First-principles data

Calculations on tetragonal Fe₂CoNi(100) [I4̄m2] (5.2 Å film) with MACE-MPA-0 (machine-learned potential) yield an E_surf of 2.30 J m⁻².
With LDA, we obtain for a sheet of ZrPt2Se3Te3 [Cm] (1 layer) (remark: doubtful) an E_vac − E_VBM of 4.68 eV.
With PBEsol+D3(BJ), we obtain for orthorhombic CaBi₂(001) [Cmcm] (4.5 Å film) a WF of 3.89 eV.
With r2SCAN, we obtain for a neutral Ir-on-Ni antisite (site 3 of 3) in monoclinic Ni₃IrSi₄ [Pm] (32-atom cell, from the pure elements) (remark: doubtful: it includes the strain energy of another functional's geometry) an E_f of -0.62 eV.
With rigid-ion Morse (force field), we obtain for θ-aluminum(III) oxide(100) (11.5 Å film) an E_surf of 1.72 J m⁻². When Al2O3 (phase not stated) is measured, the mean surface energy is 0.905 J/m² (face).
Calculations on Ge incorporated on the Sb sublattice in rhombohedral BiSbSe₃ [R3m] (1 in 7) with PBE0 (remark: doubtful) yield a total spin magnetic moment of the cell of 1 Bohr magnetons.
Calculations on the neutral Ir vacancy (site 2 of 2) in orthorhombic ZrTaIr₂Si₂ [Pmn2₁] (24-atom cell) with r2SCAN yield a mean radial shift ⟨Δr⟩ of the defect's first neighbours (negative if inward) of -0.097 Å and a largest displacement of a host atom of 0.154 Å.
Calculations on a neutral Se-on-Te antisite in a sheet of Al2TeSe (36-atom cell) with HSE06@PBE (remark: doubtful) yield an electron affinity of 3.27 eV.
With PBE, we obtain for a substitutional Mg dopant in 2H-metallic silver (1 in 36) (remark: doubtful) a mean density of states in a window of roughly ±0.4 eV centred on E_F of 0.255 states/eV per atom.
Calculations on the neutral Ga vacancy in CuPt-ordered In₀.₅Ga₀.₅Sb (28-atom cell) with PBE yield a mean radial shift ⟨Δr⟩ of the defect's first neighbours (negative if inward) of -0.289 Å and a largest displacement of a host atom of 0.707 Å.
With PBE, we obtain for monoclinic GeSi₂(001) [C2/m] (4.5 Å film, hydrogen-capped) a distance between the slab's top and bottom atomic planes, not counting H of 3.558 Å and a closest contact distance among atoms other than hydrogen of 2.355 Å.
Calculations on rhombohedral B₂NP [R3m] with PBE yield a minimum optical phonon frequency ω_min at the Γ point (imaginary modes negative) of 297.3 cm-1.